Simulation summary

Within r²SCAN+SOC, trigonal ordered PtSe1.2Te0.8 [No. 156] (+2.25% [11-20] uniaxial strain) is found to have a computed band gap of 0.00 eV.

rhombohedral Ga3Al2N3Sb2 [No. 160] was studied in HISS (remark: doubtful), where its electronic DOS in a window of about ±0.2 eV centered on the Fermi energy equals 0.133 states/eV per atom.